| Compound | Space group | Method | Gap slope with pressure [meV/GPa] | Calculated gap slope with log volume [eV] | Calculated least direct gap slope with log volume [eV] | Hydrostatic bulk modulus [GPa] |
|---|---|---|---|---|---|---|
| BaPdF4 | I4/mcm, tetragonal | r2SCAN | 7.4 | -0.46 | -0.46 | 61.6 |
| La3CI5 | P-1, triclinic | r²SCAN+rVV10 | -86.3 | 1.72 | 1.30 | 19.9 |